Simulation summary

formula; case; functional; H-Cl distance (forming bond) [Å]; H-Cl Mayer bond order (forming bond)
saddle point of the gas-phase TaCl₅ + CH₃C(O)OH → Ta(CH₃C(O)O)Cl₄ + HCl protolysis step; singlet path; ωB97X-D3(BJ); 1.29; 0.94